| Formula | Case | Method | Remark | O 1s BE (vs. E_vac of the adsorbate-free surface, one-point calibration to experiment) [eV] | E_B(O 1s) − E_B(substrate O 1s) [eV] |
|---|---|---|---|---|---|
| (101) surface of α-cristobalite SiO2 with a single-silanol density of 4.9 nm⁻² | surface O atom (bonded to Si, and to Hf of the adsorbate; 0.4 Å below the adsorbate-free surface's top heavy atom) beside the adsorbed product of the step O-Hf(C5H5)(NMe2)2* + NH3 → O-Hf(C5H5)(NH2)(NMe2)* + HNMe2 (earlier: HfCp(NMe2)3 binds at O-H and loses NMe2 as HNMe2), adsorbed at an areal density of 0.61/nm² | PBEsol ΔSCF on r²SCAN+rVV10 geometries | its lab check passed, but had no case like this; the product may have lower forms | 536.79 | -1.15 |
| amorphous HfO2 with 6.7 OH per nm² | surface O atom (bonded to 2 H and Hf; donating an H bond to O; 1.1 Å below the adsorbate-free surface's top heavy atom) beside reacted MoOCl4 (split into Cl3MoO (on O) and Cl (on Hf)), coverage 0.84 per nm² | HSE06 ΔSCF on r²SCAN+rVV10 geometries | its lab check passed, but had no case like this; one small patch, and a learned potential made the glass; other products may be lower | 538.44 | 4.09 |
| amorphous Al2O3 with 7.2 OH per nm² | surface O atom (bonded to 2 H and Al; donating an H bond to Cl; 0.1 Å below the adsorbate-free surface's top heavy atom) beside reacted SiMeCl3 (split into CH3Cl2Si (on O) and Cl (with no bond to the surface)), coverage 0.90 per nm² | HSE06 ΔSCF on r²SCAN+rVV10 geometries | its lab check passed, but had no case like this; one small patch, and a learned potential made the glass; the surface is metastable, as it has a lower form; other products may be lower | 539.42 | 3.43 |